Calculated properties

Q: What does optB88-vdW//r2SCAN+rVV10 give for the reaction O-H* + Ru(EtCp)2 → O-Ru(EtCp)* + EtCpH (Ru(EtCp)2 = bis(ethylcyclopentadienyl)ruthenium) at a full inhibitor layer of dichlorodimethylsilane (bound by SiMe2Cl2 + H* → SiC2H6Cl* + HCl; 2.8 per nm²), less one molecule per cell, on amorphous SiO2 with 4.1 OH per nm² (1.45 nm² cell) (remark: not checked against measurements; one patch of a glass that a learned potential made; the slab has a lower form)?
A: The transition-state energy referenced to the reactants at infinite separation is 1.23 eV, the activation barrier from the adsorbed state is 2.38 eV, the ΔE_rxn (separated reactants → adsorbed products) is 0.64 eV and the reaction energy from the separated reactants to the separated products is 1.54 eV.

Task: estimate the RPBE//rev-vdW-DF2 result for CHCCCH adsorbed on Ru(10-15) (remark: the same calculation in rev-vdW-DF2 missed its lab check).
Answer: adsorption energy (negative values indicate binding) -3.66 eV and formation energy ΔEf with respect to gaseous CH4 and H2 5.36 eV